Computed values

crystal & system & method & remark & carbon 1s ionisation energy referred to the adsorbate-free surface's vacuum level after calibration against a single measured line [eV] \\
\hline
dimerized Si(100) (2×1) with a monolayer of H, one on each dimer atom & C atom (in C5H6F3O2; bonded to H and 2 C) of reacted trifluoroacetylacetone (enol) (turned into C5H6F3O2 (with H from the slab, on Si)), θ = 0.85 nm⁻² & HSE06 ΔSCF on r²SCAN+rVV10 geometries & its lab check passed, but had no case like this; other products may be lower & 288.93 \\